{"compound": "Hf4MnRu3", "space_group": "Pmmm, No. 47", "system": "Mössbauer hyperfine parameters of 99Ru", "method": "r²SCAN", "mean isomer shift δ with respect to metallic ruthenium [mm/s]": -0.05}
{"compound": "Ba2RhAuZn6", "space_group": "Fm-3m", "method": "r²SCAN", "calculated bandgap energy [eV]": 0.00}
{"compound": "C3H8CoN2O6", "space_group": "P2_12_12_1, No. 19", "method": "r2SCAN+U+rVV10 shifted to the HSE06 gap", "photon energy hν at the 1 per micron onset of direct absorption [eV]": 4.90, "calculated onset–gap separation (E_onset − E_gap) [eV]": 0.08, "photon energy hν at the 10 per micron onset of direct absorption [eV]": 6.13, "α_direct at λ = 589 nm [per μm]": 0.00, "maximum theoretical PV efficiency for a 0.5-micrometer-thick absorber (direct absorption only) [%]": 0.0}
{"compound": "Sr4Rh2TiO9", "space_group": "P321", "method": "r²SCAN", "ratio of bulk modulus to shear modulus": 2.05, "longitudinal speed of sound [km s⁻¹]": 5.77, "transverse elastic wave velocity vt [km s⁻¹]": 3.13, "Debye sound velocity vD [km s⁻¹]": 3.50, "Debye temp. [K]": 438, "κ_min [W/m-K]": 1.2}
{"compound": "Cs6Cr2O7", "space_group": "P2_1/c, No. 14", "method": "HSE06", "highest Cr on-site moment magnitude within atom-centered spheres [μB]": 1.50}
{"compound": "TlPdNpTe3", "space_group": "P2_1/m, No. 11", "method": "r2SCAN+rVV10", "density of states at the Fermi level [per eV per atom]": 0.40}
{"compound": "GdCrIrO6", "space_group": "P-31c, No. 163", "method": "HSE06", "highest Gd on-site moment magnitude within atom-centered spheres [μB]": 6.87, "highest Cr on-site moment magnitude within atom-centered spheres [μB]": 2.33, "highest Ir on-site moment magnitude within atom-centered spheres [μB]": 1.14, "highest O on-site moment magnitude within atom-centered spheres [μB]": 0.18}
{"compound": "trinickel tetraselenide", "space_group": "R-3m, No. 166", "method": "r2SCAN+rVV10", "Im ε_inter at ħω = 0.5 eV": 44, "Im ε_inter at ħω = 0.75 eV": 61, "Im ε_inter at ħω = 1 eV": 46, "Im ε_inter at ħω = 1.25 eV": 44, "Im ε_inter at ħω = 1.5 eV": 31, "Im ε_inter at ħω = 2 eV": 16}